First-principles data

Q: What does r2SCAN give for orthorhombic NbNi₂Ir (Cmcm)?
A: The mean atomic volume is 13.1 A^3/atom.